Density: calculated and measured

Ce2O3 (P-3m1)
- calculated, PBEsol: 7.389 g/cm³
- calculated, r²SCAN+U: 6.87 g/cm³
- calculated, r²SCAN: 6.92 g/cm³
- measured: 6.87 g/cm³ (hexagonal, theoretical density)
- measured: 6.86 g/cm³ (293 K)

orthorhombic PdS2 (Pbca)
- calculated, rev-vdW-DF2: 4.93 g/cm³
- calculated, PBEsol: 5.016 g/cm³
- calculated, r²SCAN+rVV10: 4.95 g/cm³
- calculated, rVV10: 4.763 g/cm³
- calculated, optB86b-vdW: 4.94 g/cm³
- calculated, r²SCAN: 4.71 g/cm³
- measured: 4.75 g/cm³
- measured: 4.91 g/cm³
- measured: 4.71 g/cm³ (orthorhombic)

NaHg2 (P6/mmm)
- calculated, PBEsol: 10.06 g/cm³
- calculated, PBE: 9.09 g/cm³
- calculated, r²SCAN: 9.67 g/cm³
- measured: 9.94 g/cm³ (modified AlB2 type)
- measured: 9.96 g/cm³ (modified AlB2 type, X-ray density from lattice parameters)

Mg(NO3)2 (Pa-3)
- calculated, PBEsol: 2.27 g/cm³
- calculated, PBE0: 2.25 g/cm³
- calculated, r²SCAN: 2.29 g/cm³
- calculated, r²SCAN+rVV10: 2.34 g/cm³
- calculated, HSE06: 2.24 g/cm³
- measured: 2.3 g/cm³ (cubic, 298 K)